compound  system  functional  remark  solute contribution to the specific grain boundary resistance [fΩ m²]  resistance-area product [fΩ m²]  average electron reflection coefficient [%]  G/A (Landauer) [×10¹⁵ S/m²]
Mg at the Σ3 STGB (boundary plane (111), tilt axis [1-10]) in bcc Mo  taking the place of molybdenum atoms, 1.45 solute atoms per square nanometre  r2SCAN + Landauer transport  this method missed its lab check on pure metals' clean boundaries; may not be converged  0.023  0.809  49.5  0.6116